First-principles data

Calculations on Ag vacancy in Ag2ZnSnS4 (I-42m) with DFT-HSE06 (remark: further charges may be stable) yield a (−/+) defect level above the top of the valence band of 0.13 eV and a (−/+) defect level below the bottom of the conduction band of 1.21 eV. With r2SCAN with HSE06 band edges, we obtain for the V_Zn defect in spinel zinc indate (Fd-3m) a (2−/−) defect level above the top of the valence band of 1.51 eV and a (2−/−) defect level below the bottom of the conduction band of 1.44 eV. Calculations on the O_Br defect in CsNiCl3-type cesium cadmium bromide with DFT-HSE06 yield a (0/+) defect level above the top of the valence band of 1.66 eV, a donor ionization energy (0/+) of 2.46 eV, an acceptor ionization energy (−/0) of 2.00 eV and a (−/0) defect level below the bottom of the conduction band of 2.12 eV. With DFT-HSE06, we obtain for F on O's site in KNa2BO3 (Pmmn) (site 2b at 0.25 0.75 0.96) a (0/+) defect level above the top of the valence band of 4.18 eV, a donor ionization energy (0/+) of 0.50 eV, an acceptor ionization energy (−/0) of 4.43 eV and a (−/0) defect level below the bottom of the conduction band of 0.25 eV.